Ta4NbWC2N4 [Imm2] | PBE | mean distance from W to its 3 nearest neighbours 2.022 Å